Calculated properties

SCAN run on beta-Si3N4, started as P63 (remark: doubtful: it includes the strain energy of another functional's geometry) finished: relative energy vs. the P63/m polymorph = 0.03 meV atom⁻¹